Computed values

- cubic indium monophosphide (space group F-43m), indium-on-phosphorus antisite defect, total magnetic moment 2 μB for q = +2 and 3 μB for q = +1: DFT (r2SCAN) (remark: the spin is unsure; such barriers missed their lab check, and real ones can be far lower) classical activation energy for hole capture at charge +1, from the CC diagram 0.05 eV
- monoclinic HfO2 (space group P21/c), N on O's site next to N on O's site, on the O site with 3 Hf neighbours at a mean 2.08 Å and the O site with 3 Hf neighbours at a mean 2.08 Å, net spin 0 μB at charge 0 and 1 μB at charge -1, in a metastable form at charge -1: hybrid DFT (HSE06) (remark: it has rearranged away from the named sites; one charge is never the lowest (negative U); such barriers missed their lab check, and real ones can be far lower) classical barrier to electron trapping by the defect in charge state 0, from configuration-coordinate curves 0.03 eV, Marcus barrier for electron capture in charge state 0 0.04 eV
- beta-trisilicon tetranitride, hydrogen at an interstitial site neighboring a missing silicon atom, total magnetic moment 1 μB for q = 0 and 0 μB for q = -1: hybrid DFT (HSE06) (remark: from an extrapolated curve; such barriers missed their lab check, and real ones can be far lower) classical activation energy for hole capture at charge -1, from the CC diagram 0.03 eV, nonradiative hole capture barrier in the Marcus approximation, charge state -1 before capture 0.02 eV
- zinc-blende ZnS (space group F-43m), vacancy of S, net spin 0 μB at charge 0 and 1 μB at charge -1: DD-r2SCAN (remark: from an extrapolated curve; such barriers missed their lab check, and real ones can be far lower) classical barrier to electron trapping by the defect in charge state 0, from configuration-coordinate curves 0.01 eV, Marcus barrier for electron capture in charge state 0 0.01 eV, nonradiative hole capture barrier in the Marcus approximation, charge state -1 before capture 1.71 eV